Simulation summary

Calculations on Mg2Cu3Zn3 (space group Amm2) with PET-MAD-S 1.6 (machine-learned potential) yield a Hill shear modulus of 44.59 GPa, a Hill-averaged Young's modulus of 114.5 GPa, a Poisson's ratio from the Hill-averaged bulk and shear moduli of 0.284, a polycrystalline longitudinal sound velocity of 4.820 km/s, a v_t (polycrystal) of 2.650 km/s and a Debye temperature derived from elastic moduli of 362.9 K.
With PBEsol, we obtain for FrLi3S2 (space group P-3m1) (remark: without LO-TO splitting) a highest optical phonon frequency at Γ of 661 1/cm.